First-principles data

Q: What does MACE-MPA-0+D3(BJ) (machine-learned potential) give for Y2InGaO6 in R3?
A: The softest optical mode frequency at q = 0 (negative if unstable) is 130.0 1/cm.

Task: estimate the PBE result for TlCu3O2 in R-3m (remark: without LO-TO splitting).
Answer: ω$_{max}$(Γ) 601 1/cm